First-principles data

Hf3Au5 [P4/mmm, tetragonal]
functional: r²SCAN
mean net atomic charge of Hf from Bader analysis: 1.80 e
mean net atomic charge of Au from Bader analysis: -1.08 e

AgGa(IO3)4 [P-1, triclinic]
functional: r2SCAN+rVV10
in-plane conduction-band effective mass: 1.9 m₀
conduction-band density-of-states effective mass: 2.6 m₀
effective DOS Nc (T = 300 K): 1.1e+20 cm⁻³
energy of the next conduction band above the lowest one: 0.01 eV
valence-band hole effective mass: 8.7 m₀
in-plane mh*: 6.1 m₀

Ca2Rh3IrSb4 [P-4m2, tetragonal]
functional: r²SCAN
net magnetization: 0.02 μB/atom

LaRu2RhB2 [Cmmm, orthorhombic]
functional: r²SCAN
G-modulus: 109 GPa
E-modulus: 279 GPa
Poisson's coefficient ν: 0.29
mass density: 9.51 g/cc
hydrostatic bulk modulus: 218 GPa
universal elastic anisotropy index: 0.25

SrAu8Al4 [I4/mmm, tetragonal]
functional: r²SCAN
formation enthalpy: -0.46 eV per atom

MgPd9Zn2 [P4/mmm, tetragonal]
functional: r²SCAN
n(Pd 4d) per atom summed over filled states: 9.4
occupied Pd 4d band centre relative to EF: -2.61 eV
n(Zn 3d) per atom summed over filled states: 10
occupied Zn 3d band centre relative to EF: -7.01 eV

Ti6ON [P-31c, trigonal]
functional: r²SCAN
ħω_p (intraband, unscreened): 2.17 eV
minimum Drude plasma frequency over polarization directions: 1.57 eV
energy of the lowest plasmon mode: 10.26 eV
solar-weighted absorptance of an optically thick sample: 45 %
luminous transmittance T_lum for a 10 nm thin film: 22 %
spectral width of the hyperbolic regime: 0.00 eV

ScVFe4 [F-43m, cubic]
functional: r²SCAN
interband imaginary permittivity ε″ at 0.5 eV: 34
interband imaginary permittivity ε″ at 0.75 eV: 47
interband imaginary permittivity ε″ at 1 eV: 43
interband imaginary permittivity ε″ at 1.25 eV: 37
interband imaginary permittivity ε″ at 1.5 eV: 43
interband imaginary permittivity ε″ at 2 eV: 23